MgRh6B5 (space group No. 12) | DFT-r2SCAN | zz component of the Mg electric-field-gradient tensor in its principal axis system 1.87 ×10²¹ V/m² | Mg-site field-gradient asymmetry parameter 0.09 | magnitude of e²qQ/h at the Mg site 9.00 MHz | highest Mg NQR frequency 2.70 MHz
C8H7Cl4N2O2 (space group No. 11) | r2SCAN+rVV10 | zz component of the O electric-field-gradient tensor in its principal axis system -14.9 ×10²¹ V/m² | O-site field-gradient asymmetry parameter 0.41 | magnitude of e²qQ/h at the O site 9.24 MHz | highest O NQR frequency 2.69 MHz
Nb5Ru10AlB4 (space group No. 83) | DFT-r2SCAN | zz component of the Al electric-field-gradient tensor in its principal axis system 0.64 ×10²¹ V/m² | Al-site field-gradient asymmetry parameter 0.00 | magnitude of e²qQ/h at the Al site 2.28 MHz | highest Al NQR frequency 0.684 MHz | zz component of the B electric-field-gradient tensor in its principal axis system 0.16 ×10²¹ V/m² | B-site field-gradient asymmetry parameter 0.48
LaZn3Ga (space group No. 107) | DFT-r2SCAN | zz component of the La electric-field-gradient tensor in its principal axis system 7.15 ×10²¹ V/m² | La-site field-gradient asymmetry parameter 0.00 | magnitude of e²qQ/h at the La site 35.6 MHz | highest La NQR frequency 7.63 MHz | zz component of the Ga electric-field-gradient tensor in its principal axis system 2.80 ×10²¹ V/m² | Ga-site field-gradient asymmetry parameter 0.00
Rb2Li2ThS4 (space group No. 12) | r2SCAN+rVV10 | zz component of the Rb electric-field-gradient tensor in its principal axis system -1.82 ×10²¹ V/m² | Rb-site field-gradient asymmetry parameter 0.22 | magnitude of e²qQ/h at the Rb site 5.88 MHz | highest Rb NQR frequency 2.96 MHz | zz component of the Li electric-field-gradient tensor in its principal axis system 0.046 ×10²¹ V/m² | Li-site field-gradient asymmetry parameter 0.97
NaZn2GaSe4 (space group No. 121) | r2SCAN+rVV10 | zz component of the Se electric-field-gradient tensor in its principal axis system -23.0 ×10²¹ V/m² | Se-site field-gradient asymmetry parameter 0.39
Ba2Au2BiSb (space group P-6m2) | r2SCAN+rVV10 | zz component of the Ba electric-field-gradient tensor in its principal axis system -0.47 ×10²¹ V/m² | Ba-site field-gradient asymmetry parameter 0.00 | magnitude of e²qQ/h at the Ba site 2.66 MHz | highest Ba NQR frequency 1.33 MHz | zz component of the Bi electric-field-gradient tensor in its principal axis system -57.8 ×10²¹ V/m² | Bi-site field-gradient asymmetry parameter 0.00
C6H18CaN2O7 (space group C2/c) | r2SCAN+rVV10 | zz component of the Ca electric-field-gradient tensor in its principal axis system 0.90 ×10²¹ V/m² | Ca-site field-gradient asymmetry parameter 0.15 | magnitude of e²qQ/h at the Ca site 0.889 MHz | highest Ca NQR frequency 0.190 MHz | zz component of the N electric-field-gradient tensor in its principal axis system -8.59 ×10²¹ V/m² | N-site field-gradient asymmetry parameter 0.27
Ba2Te3 (space group No. 2) | r2SCAN+rVV10 | zz component of the Ba electric-field-gradient tensor in its principal axis system 5.47 ×10²¹ V/m² | Ba-site field-gradient asymmetry parameter 0.24 | magnitude of e²qQ/h at the Ba site 31.2 MHz | highest Ba NQR frequency 15.8 MHz
La2Ni3Ga4Al (space group No. 115) | DFT-r2SCAN | zz component of the La electric-field-gradient tensor in its principal axis system 6.30 ×10²¹ V/m² | La-site field-gradient asymmetry parameter 0.25 | magnitude of e²qQ/h at the La site 31.4 MHz | highest La NQR frequency 6.68 MHz | zz component of the Al electric-field-gradient tensor in its principal axis system -1.32 ×10²¹ V/m² | Al-site field-gradient asymmetry parameter 0.00
ZrTi2Ni2Pd2As4 (space group No. 6) | DFT-r2SCAN | zz component of the Zr electric-field-gradient tensor in its principal axis system -2.32 ×10²¹ V/m² | Zr-site field-gradient asymmetry parameter 0.67 | magnitude of e²qQ/h at the Zr site 9.86 MHz | highest Zr NQR frequency 2.75 MHz
AgAu7Ga2 (space group I4/mmm) | DFT-r2SCAN | zz component of the Ag electric-field-gradient tensor in its principal axis system 0.75 ×10²¹ V/m² | Ag-site field-gradient asymmetry parameter 0.00
hexagonal Gd(OH)3 | DFT-r2SCAN | zz component of the Gd electric-field-gradient tensor in its principal axis system -7.74 ×10²¹ V/m² | Gd-site field-gradient asymmetry parameter 0.00 | magnitude of e²qQ/h at the Gd site 238 MHz | highest Gd NQR frequency 119 MHz | zz component of the O electric-field-gradient tensor in its principal axis system 12.8 ×10²¹ V/m² | O-site field-gradient asymmetry parameter 0.05
Sr2MgIrO6 (space group No. 87) | DFT-r2SCAN | zz component of the Sr electric-field-gradient tensor in its principal axis system -2.82 ×10²¹ V/m² | Sr-site field-gradient asymmetry parameter 0.00 | magnitude of e²qQ/h at the Sr site 20.8 MHz | highest Sr NQR frequency 3.47 MHz | zz component of the Mg electric-field-gradient tensor in its principal axis system 0.129 ×10²¹ V/m² | Mg-site field-gradient asymmetry parameter 0.00
ZrNiC (space group No. 189) | DFT-r2SCAN | zz component of the Zr electric-field-gradient tensor in its principal axis system 1.75 ×10²¹ V/m² | Zr-site field-gradient asymmetry parameter 0.89 | magnitude of e²qQ/h at the Zr site 7.43 MHz | highest Zr NQR frequency 2.00 MHz | zz component of the Ni electric-field-gradient tensor in its principal axis system 2.25 ×10²¹ V/m² | Ni-site field-gradient asymmetry parameter 0.93
Rb3Pa3HfSe8 (space group No. 166) | r2SCAN+rVV10 | zz component of the Rb electric-field-gradient tensor in its principal axis system -5.88 ×10²¹ V/m² | Rb-site field-gradient asymmetry parameter 0.12 | magnitude of e²qQ/h at the Rb site 19.0 MHz | highest Rb NQR frequency 9.52 MHz | zz component of the Hf electric-field-gradient tensor in its principal axis system -3.20 ×10²¹ V/m² | Hf-site field-gradient asymmetry parameter 0.00
NiCoGeO4 (space group No. 74) | r2SCAN+U | zz component of the Ni electric-field-gradient tensor in its principal axis system -0.47 ×10²¹ V/m² | Ni-site field-gradient asymmetry parameter 0.27 | magnitude of e²qQ/h at the Ni site 1.83 MHz | highest Ni NQR frequency 0.925 MHz | zz component of the Co electric-field-gradient tensor in its principal axis system 11.3 ×10²¹ V/m² | Co-site field-gradient asymmetry parameter 0.19
TaRu2P (space group No. 63) | DFT-r2SCAN | zz component of the Ta electric-field-gradient tensor in its principal axis system -3.61 ×10²¹ V/m² | Ta-site field-gradient asymmetry parameter 0.92 | magnitude of e²qQ/h at the Ta site 277 MHz | highest Ta NQR frequency 54.0 MHz | zz component of the Ru electric-field-gradient tensor in its principal axis system -3.80 ×10²¹ V/m² | Ru-site field-gradient asymmetry parameter 0.26
Gd3Au7Sn3 (space group P63/m) | DFT-r2SCAN | zz component of the Gd electric-field-gradient tensor in its principal axis system -10.2 ×10²¹ V/m² | Gd-site field-gradient asymmetry parameter 0.32 | magnitude of e²qQ/h at the Gd site 314 MHz | highest Gd NQR frequency 160 MHz
BaHfGe2O7 (space group C2) | DFT-r2SCAN | zz component of the Ba electric-field-gradient tensor in its principal axis system -18.6 ×10²¹ V/m² | Ba-site field-gradient asymmetry parameter 0.90 | magnitude of e²qQ/h at the Ba site 106 MHz | highest Ba NQR frequency 59.9 MHz | zz component of the Hf electric-field-gradient tensor in its principal axis system -17.3 ×10²¹ V/m² | Hf-site field-gradient asymmetry parameter 0.15
GaAl2Te3 (space group No. 12) | r2SCAN+rVV10 | zz component of the Ga electric-field-gradient tensor in its principal axis system -9.76 ×10²¹ V/m² | Ga-site field-gradient asymmetry parameter 0.03 | magnitude of e²qQ/h at the Ga site 40.4 MHz | highest Ga NQR frequency 20.2 MHz
HfRhPtIn (space group No. 119) | DFT-r2SCAN | zz component of the In electric-field-gradient tensor in its principal axis system 2.74 ×10²¹ V/m² | In-site field-gradient asymmetry parameter 0.00 | magnitude of e²qQ/h at the In site 51.2 MHz | highest In NQR frequency 8.53 MHz
BaMg2In2 (space group No. 129) | DFT-r2SCAN | zz component of the Ba electric-field-gradient tensor in its principal axis system 3.24 ×10²¹ V/m² | Ba-site field-gradient asymmetry parameter 0.00 | magnitude of e²qQ/h at the Ba site 18.5 MHz | highest Ba NQR frequency 9.25 MHz
Mn2WSi (space group No. 123) | DFT-r2SCAN | zz component of the Mn electric-field-gradient tensor in its principal axis system -4.87 ×10²¹ V/m² | Mn-site field-gradient asymmetry parameter 0.00 | magnitude of e²qQ/h at the Mn site 38.9 MHz | highest Mn NQR frequency 11.7 MHz | zz component of the W electric-field-gradient tensor in its principal axis system 17.4 ×10²¹ V/m² | W-site field-gradient asymmetry parameter 0.00
KLi6IrO6 (space group R-3m) | DFT-r2SCAN | zz component of the K electric-field-gradient tensor in its principal axis system -2.50 ×10²¹ V/m² | K-site field-gradient asymmetry parameter 0.32 | magnitude of e²qQ/h at the K site 3.64 MHz | highest K NQR frequency 1.85 MHz | zz component of the Li electric-field-gradient tensor in its principal axis system 0.19 ×10²¹ V/m² | Li-site field-gradient asymmetry parameter 0.34
NaNb6O15F (space group No. 38) | DFT-r2SCAN | zz component of the Na electric-field-gradient tensor in its principal axis system 0.67 ×10²¹ V/m² | Na-site field-gradient asymmetry parameter 0.29 | magnitude of e²qQ/h at the Na site 1.68 MHz | highest Na NQR frequency 0.850 MHz | zz component of the F electric-field-gradient tensor in its principal axis system 9.81 ×10²¹ V/m² | F-site field-gradient asymmetry parameter 0.02
AgSn2Te4 (space group No. 166) | r2SCAN+rVV10 | zz component of the Ag electric-field-gradient tensor in its principal axis system 1.06 ×10²¹ V/m² | Ag-site field-gradient asymmetry parameter 0.00 | zz component of the Sn electric-field-gradient tensor in its principal axis system -0.29 ×10²¹ V/m² | Sn-site field-gradient asymmetry parameter 0.00
CaZnH4 (space group No. 63) | DFT-r2SCAN | zz component of the Ca electric-field-gradient tensor in its principal axis system 1.62 ×10²¹ V/m² | Ca-site field-gradient asymmetry parameter 0.49 | magnitude of e²qQ/h at the Ca site 1.60 MHz | highest Ca NQR frequency 0.335 MHz | zz component of the Zn electric-field-gradient tensor in its principal axis system 3.40 ×10²¹ V/m² | Zn-site field-gradient asymmetry parameter 0.92
CaAgVO4 (space group Pnma) | DFT-r2SCAN | zz component of the V electric-field-gradient tensor in its principal axis system 0.38 ×10²¹ V/m² | V-site field-gradient asymmetry parameter 0.51 | magnitude of e²qQ/h at the V site 0.484 MHz | highest V NQR frequency 0.101 MHz
Ca2MgPd3Ga4 (space group No. 115) | DFT-r2SCAN | zz component of the Ca electric-field-gradient tensor in its principal axis system 1.75 ×10²¹ V/m² | Ca-site field-gradient asymmetry parameter 0.26 | magnitude of e²qQ/h at the Ca site 1.72 MHz | highest Ca NQR frequency 0.367 MHz | zz component of the Mg electric-field-gradient tensor in its principal axis system 0.02 ×10²¹ V/m²
La2RuIn (space group Cmcm) | DFT-r2SCAN | zz component of the La electric-field-gradient tensor in its principal axis system -6.42 ×10²¹ V/m² | La-site field-gradient asymmetry parameter 0.22 | magnitude of e²qQ/h at the La site 32.0 MHz | highest La NQR frequency 6.82 MHz | zz component of the Ru electric-field-gradient tensor in its principal axis system -15.2 ×10²¹ V/m² | Ru-site field-gradient asymmetry parameter 0.14
KY(CO3)2 (space group C2/c) | DFT-r2SCAN | zz component of the C electric-field-gradient tensor in its principal axis system 2.90 ×10²¹ V/m² | C-site field-gradient asymmetry parameter 0.24